Calculated properties

Formula, Space group, expt., Method, Magnetic moment per atom [Bohr magnetons per atom]
BaSrCo2O4, "I-4, no. 82", -, r2SCAN+U, 0.00
Fe4Co5Ge3, "I-4m2, no. 119", -, r²SCAN, 1.43
ZrCo3, "P-4m2, no. 115", -, GGA-PBE, 0.73
AgBe3S4, "P-4m2, no. 115", -, r2SCAN+rVV10, 0.00
Ti5SiBi2, "I4/mcm, no. 140", -, r²SCAN, 0.00
Li3AlP2, I-42d, -, r²SCAN, 0.00
MgTiO, "P3m1, no. 156", -, r2SCAN+rVV10, 0.00
defect chalcopyrite cadmium thioaluminate, -, -, r2SCAN+rVV10, 0.00
CaLu2SnO6, P-1, -, GGA-PBE, 0.00
Pb2ZnWO6, C2, -, r2SCANh, 0.00
CsKSnI6, "Cm, no. 8", -, r2SCAN+rVV10, 0.00
Cr2Pt5Al, Cmmm, -, GGA-PBE, 0.88
PtO2 (platinum dioxide), "C2/m, no. 12", -, r²SCAN, 0.00
YHfTaO6, "C2/c, no. 15", -, r²SCAN, 0.00
Ac3ScTe6, "R-3c, no. 167", -, r2SCAN+D4, 0.00
HfNi4Si, "Cmmm, no. 65", -, r²SCAN, 0.00
PdAu2Bi3, "P6322, no. 182", -, r²SCAN, 0.00
Cr3Th2O13, "R32, no. 155", -, r2SCAN+U, 0.00
Na2HgS2, I4/mmm, -, r²SCAN, 0.00
CaZrO3 (calcium zirconate), "R3c, no. 161", -, HSE, 0.00
CuCrF6, "P312, no. 149", -, r2SCAN+U, 0.12
FeVO3, P63/mmc, "FeVO3 (phase not stated): saturation moment per atom 0.03 μB (4.2 K, at 11 kG, weak net moment, vibrating coil magnetometer)", r2SCAN+rVV10, 0.00
Ti3Co5Al3, "Imm2, no. 44", -, GGA-PBE, 0.00
TlCaI3, "Cmcm, no. 63", -, r2SCAN+rVV10, 0.00